DFT results

1. Si-precovered Rh(111) (15.9 Si per nm²) with adsorbed CH3C(O)CHC(CH2)O, simulation cell of 1.57 nm² in the surface plane: RPBE//rev-vdW-DF2 (remark: the same calculation in rev-vdW-DF2 missed its lab check on clean surfaces; the clean surface's cell may differ in width) change in adsorption energy from the clean surface (positive if weaker) -0.16 eV
2. atomic H adsorbed on Mo(110) precovered with 9.1 O per nm², 1.75 nm² cell: r2SCAN+rVV10//rev-vdW-DF2 (remark: the same calculation in rev-vdW-DF2 missed its lab check on clean surfaces; the clean surface's cell may differ in width) change in adsorption energy from the clean surface (positive if weaker) 0.16 eV